Q: What does a mean-field microkinetic model on rev-vdW-DF2 (worse than guessing on published processes) give for thermal atomic layer deposition of iridium on the Ir(211) surface from IrCp(C2H4)2 followed by N2H4 (doses: 10 Pa for 2 s then 100 Pa for 10 s, with 5 s purges) (remark: this model missed its lab check; every site acts as a step edge in the model; the precursor already loosens a ligand as it lands; the model has no sink for the precursor's carbon, so any that stays limits growth; self-limited growth)?
A: The net GPC (Ir, 400 °C) is 3.4 atoms/nm².

Q: What does a mean-field microkinetic model on rev-vdW-DF2 (worse than guessing on published processes) give for thermal ALD of IrSi on Si-terminated IrSi(011) (axes b < a < c) from Ir(EtCp)(cod), then Si3H8 (doses: 10 Pa for 2 s then 100 Pa for 10 s, with 5 s purges, cod: 1,5-cyclooctadiene) (remark: this model missed its lab check; growth from the precursor alone may be false; the model has no sink for the precursor's carbon, so any that stays limits growth; no growth of IrSi; that may be false, as this functional puts deposition too far uphill)?
A: The net GPC (Ir, 100 °C) is 0.00 atoms/nm² and the net GPC (Si, 100 °C) is 0.00 atoms/nm².